DFT results

tetragonal ScMn2AlC (scandium manganese aluminum carbide) (space group P4/mmm) (spins ferromagnetic) was studied in DFT (PBEsol), where its total magnetic moment per atom equals 0.49 μB/atom.
Sr3CoSb2O9 (space group Immm) was studied in r2SCAN meta-GGA, where its total magnetic moment per atom equals 0.00 μB/atom.
CoAg2Al (space group P3m1) (at 10 GPa) was studied in optB86b-vdW, where its total magnetic moment per atom equals 0.16 μB/atom.
Within r2SCAN meta-GGA, tetragonal Sr2TiRuO6 (strontium titanium ruthenium oxide) (space group P4/mmm) (at 6 GPa) (remark: doubtful) is found to have a total magnetic moment per atom of 0.20 μB/atom.